Q: What does HSE06+SOC give for electrons in Sr3BiN (Pm-3m)?
A: The highest power factor over relaxation time (300 K) is 4.7 ×10¹⁰ W/(m K² s), the highest power factor over relaxation time (600 K) is 14 ×10¹⁰ W/(m K² s) and the highest power factor over relaxation time (900 K) is 29 ×10¹⁰ W/(m K² s).

Task: estimate the r²SCAN+SOC result for free carriers (electrons) in CuInSiTe₄ (I4̄, tetragonal) (remark: The undoped crystal's own electrons and holes change the coefficient by 10 μV/K or more up to 10¹⁸ per cm³ at 900 K, and the second set's often at heavier doping and lower temperature too. Those values hang on the gap, and on giving electrons and holes the same relaxation time. r2SCAN usually makes a gap too narrow. HSE06 gives these bands a gap of 1.51 eV).
Answer: highest power factor over relaxation time (with a coefficient of at least 100 microvolt per K, 300 K) 12 ×10¹⁰ W/(m K² s)